Calculated properties

We ran PBEsol on Hf4RhGa (P4/mmm) and found that its formation enthalpy is -0.48 eV/atom.

We ran HSE06 on LaYCo2Ge2Si4 (Amm2) and found that its density of electronic states g(E) within roughly 0.2 eV on either side of the Fermi level is 0.246 states/eV per atom.

When InTaSe4 (P2/c) (+2% uniaxial strain along [100]) is calculated with mBEEF (remark: doubtful: the gap is so narrow that the bands may be crossed or inverted), the calculated band gap E$_{g}$ is 0.05 eV.

We ran r2SCAN on Ni$_{6}$In$_{5}$Sn (R32) (strained +2.25% in shear between [0001] and [1-100]) and found that its mean nearest-neighbour distance is 2.552 Å, its minimum first-shell coordination distance d$_{min}$ of Sn is 2.563 Å and its longest Sn bond length in the first coordination shell is 2.602 Å.

We ran PET-OMat-S (machine-learned potential) on Cu$_{2}$In$_{4}$SbPSe$_{4}$ (C222) (in the Cu$_{2}$In$_{4}$SbPTe$_{4}$ lattice) and found that its lowest zone-center optical phonon frequency (negative if imaginary) is 29.88 cm-1.

When Mo$_{3}$S$_{5}$Se (P3m1) is calculated with r²SCAN+D3(BJ), the calculated direct band gap is 1.251 eV.

We ran HSE06 on L12 FePd3 (Pm-3m) and found that its lowest zone-center optical phonon frequency (negative if imaginary) is 132.0 cm-1.

When BaAlAs$_{2}$O$_{8}$ (P-3m1) is calculated with SCAN+rVV10, the volume per atom is 14.6 Å^3/atom.